First-principles data

* (110) face of silicon in which every outermost atom carries one hydrogen atom, reaction Si-H* + PH2(tBu) → Si-PH2* + isobutane (PH2(tBu) = (tert-butyl)phosphine), simulation cell cross-section 1.25 nm²: rev-vdW-DF2//r²SCAN+rVV10 (remark: r2SCAN+rVV10 missed its lab check on barriers; from a constrained structure, not a true saddle) activation energy from the adsorbed state 3.36 eV, transition-state energy relative to the separated reactants 3.05 eV
* gaseous tetrakis(ethylmethylamido)zirconium (Zr(NEtMe)4), C atom (bonded to 2 H, N and C; one of 4 alike), isolated-molecule calculation: HSE06 ΔSCF on r²SCAN+rVV10 geometries (remark: its lab check passed, but lacked some of these elements) C 1s core ionization energy (vacuum-level reference, calibrated using one measured peak) 290.82 eV, EB(C 1s) − EB(C 1s of C bonded to 4 H in gas-phase CH4) -0.02 eV
* gas-phase TS for protolytic formation of MoO2BrI from MoO2Br2 and HI with release of HBr, on the singlet potential energy surface: ωB97X-D3(BJ) interatomic distance R(H-Br) of the incipient bond 1.79 Å, Mayer bond order between the bond-forming H and Br atoms 0.35
* methylated amorphous SiO2 as a model for SiOCH, with 2.8 Si–CH3 nm⁻² and 1.4 OH nm⁻², reaction O-H* + HfCl4 → O-HfCl3* + HCl at a full inhibitor layer of bis(dimethylamino)dimethylsilane (bound by SiMe2(NMe2)2 + H* → SiC4H12N* + C2H7N; 0.7 per nm²), simulation cell cross-section 1.45 nm²: rev-vdW-DF2//r²SCAN+rVV10 (remark: not checked against measurements; one patch of a glass that a learned potential made; the slab may have a lower form) transition-state energy relative to the separated reactants 0.29 eV, activation energy from the adsorbed state 0.71 eV, shift of the transition-state energy by the inhibitor, inhibited less uninhibited surface, each at its best site 0.50 eV, adsorbed-product state energy with respect to the isolated reactants 0.02 eV, overall energy change of reaction from isolated reactants to isolated products 0.33 eV
* the gas-phase reaction CH3CHNC(CH3)NC(CH2)CH3 → CH3CHNC(CH3)NH + CH2CCH2: optB88-vdW//PBE0-D3(BJ) (remark: not checked against measurements) 298 K enthalpy of reaction 132.8 kJ mol⁻¹
* Ti-alloyed polar Pca2₁ ZrO2 with Ti on 12.5% of cation sites, (111) layer strained biaxially by 0%, random alloy modelled by a single Zr28Ti4O64 SQS, no domain walls, long axis as 1 and polarization direction as 3, fluorite taken as the nonpolar reference: DFT (PBEsol) (remark: not checked against measurements) piezoelectric coefficient e33 -2.56 C/m², piezoelectric coefficient e31 -3.77 C/m², piezoelectric coefficient e32 -2.97 C/m², piezoelectric coefficient e15 -0.56 C/m², piezoelectric coefficient e24 0.73 C/m²
* (10-10) 180° domain wall in wurtzite Al0.833Ga0.167N, inversion boundary IDB* with zigzag structure, one sample of random alloy disorder on 216 sites: PBEsol on r²SCAN+rVV10 geometries (remark: not checked against measurements) domain wall energy 266 mJ/m², mean areal energy barrier for flat-wall motion over one step 517 mJ/m²
* MoBr4(ads) on Br-precovered Mo(110) with an Br areal density of 5.3 × 10^14 cm⁻², cell cross-section 1.12 nm^2: rev-vdW-DF2 (remark: it may split as it lands) shortest bond from adsorbate Mo to surface Mo 2.32 Å, shortest adsorbate-to-substrate Br–Mo bond distance 2.68 Å, adsorbate Mo–Br bond length 2.56 Å